Simulation summary

Q: What does PBEsol+D3(BJ) give for MgZnO$_{2}$ (space group R3m, #160)?
A: The electron band mass is 0.24 m_0.

Task: estimate the PBE result for FePtNi$_{3}$ (space group I4mm, #107) ((001) biaxial strain, ε = +1%).
Answer: ε$_{⊥}$ (normal to the (001) plane) -1.317 %

Q: What does PBEsol give for Hf$_{4}$CrN$_{5}$ (space group I4/m, #87) ((001) biaxial strain, ε = -2%) (remark: doubtful)?
A: The E(ε) − E(0) is 20.42 meV per atom.

Task: estimate the PBE result for H$_{2}$PbFe$_{2}$As$_{2}$O$_{10}$ (space group C2/m, #12) ((100) biaxial strain, ε = -2%).
Answer: calculated band gap 0.00 eV

Q: What does r2SCAN give for tetragonal dimolybdenum nitride?
A: The D(E) averaged from about 0.2 eV below to about 0.2 eV above E$_{F}$ is 0.658 states/eV per atom.

Task: estimate the PBEsol result for rock-salt SnSb (space group Fm-3m) (+1% biaxial strain in the (001) plane) (remark: without LO-TO splitting).
Answer: top zone-centre optical mode 95 cm-1

Q: What does r2SCAN give for La3Mo2N3O4 (space group Immm) (remark: doubtful: it includes the strain energy of another functional's geometry)?
A: The E$_{form}$ is -2.29 eV per atom.

Task: estimate the LDA result for In$_{2}$AlPSb$_{2}$ (space group I$\bar{4}$m2, #119).
Answer: calculated smallest direct gap 0.250 eV

Task: estimate the PBEsol result for YSc2GaN4 (space group C2/m).
Answer: lowest optical phonon frequency at Γ (imaginary shown as negative) -88.48 cm-1

Task: estimate the PBEsol result for MnFe2Si (space group Fm-3m).
Answer: lowest optical phonon frequency at Γ (imaginary shown as negative) 252.2 cm-1

Q: What does PBE give for GeSnO$_{4}$ (space group P2$_{1}$, #4)?
A: The lattice parameter along the a axis is 5.232 Å, the b lattice parameter is 4.944 Å, the c-axis lattice parameter is 7.979 Å, the mass per unit volume is 4.108 g/cm^3, the nearest-neighbor distance averaged over all atoms is 1.837 Å and the conventional unit-cell parameter β is 90.14 deg.

Q: What does PBE give for Ge$_{5}$Sn (space group R32, #155)?
A: The E$_{form}$ is 0.31 eV per atom.

Task: estimate the GLLB-SC result for zinc-blende ZnSe (space group F-43m) (+2% uniaxial strain along [111], other dimensions held).
Answer: calculated smallest direct gap 2.196 eV
In the lab, unstrained ZnSe (F-43m) shows a band gap of 2.8 eV (0 K).

Q: What does r2SCAN give for In$_{3}$AlGa$_{2}$P$_{3}$As$_{3}$ (space group P31c, #159)?
A: The hole eff. mass (directional harmonic avg.) is 0.185 m_0 and the energy per atom referenced to the P31m-ordered phase with 67% unlike pairs is -0.072 meV per atom.

Q: What does rev-vdW-DF2 give for bismuth ferrite (BiFeO$_{3}$) (space group P4mm, #99) ((001) biaxial strain, ε = +3%)?
A: The lattice parameter along the a axis is 3.826 Å, the c-axis lattice parameter is 4.539 Å, the mass per unit volume is 7.817 g/cm^3, the nearest-neighbor distance averaged over all atoms is 2.005 Å, the minimum first-shell distance around O is 1.845 Å and the longest O–neighbour distance in the first coordination sphere is 1.996 Å.
As measured, unstrained BiFeO3 (rhombohedral R3c) has a density of 8.33 g/cm³ (powder, X-ray density, XRD Rietveld).

Task: estimate the r2SCAN+D3(BJ) result for TaWS$_{2}$Se$_{2}$ (space group P3m1, #156).
Answer: E$_{form}$ -0.91 eV per atom

Q: What does mBJ give for YScAl4N6 (space group Cm)?
A: The electron band mass is 0.99 m_0.

Q: What does PET-MAD-S 1.6 (machine-learned potential) give for Ga$_{5}$N$_{2}$P$_{2}$As (space group R3m, #160)?
A: The V/N is 17.0 Å3/atom.

Q: What does PBEsol give for Os$_{4}$AlGaO$_{8}$ (space group F$\bar{4}$3m, #216) (remark: doubtful)?
A: The D(E) averaged from about 0.4 eV below to about 0.4 eV above E$_{F}$ is 0.626 states/eV per atom and the DOS spin polarization near E$_{F}$ is -18.34 %.

Task: estimate the MACE-MPA-0 (machine-learned potential) result for Li$_{2}$MgNb$_{2}$O$_{7}$ (space group I4/mmm, #139).
Answer: E$_{form}$ -2.48 eV per atom

Q: What does PBEsol give for spinel zinc indate?
A: The mass per unit volume is 6.714 g/cm^3, the nearest-neighbor distance averaged over all atoms is 2.066 Å, the lattice parameter along the a axis is 8.923 Å and the average of the 6 shortest interatomic distances from the In site is 2.181 Å.

Task: estimate the optB86b-vdW result for Ba$_{2}$SiGeF$_{12}$ (space group C2/m, #12).
Answer: electron band mass 0.95 m_0

Task: estimate the PBEsol result for delta′-niobium nitride (starting from the NiAs-type structure).
Answer: E$_{form}$ -1.22 eV per atom
When NbN (phase not stated) is measured, the formation enthalpy is -59 kcal/mol, or -1.28 eV/atom (298 K).

Q: What does PBEsol give for Hf$_{4}$Zr$_{2}$CP$_{5}$ (space group Cm, #8)?
A: The E$_{form}$ is -1.27 eV per atom.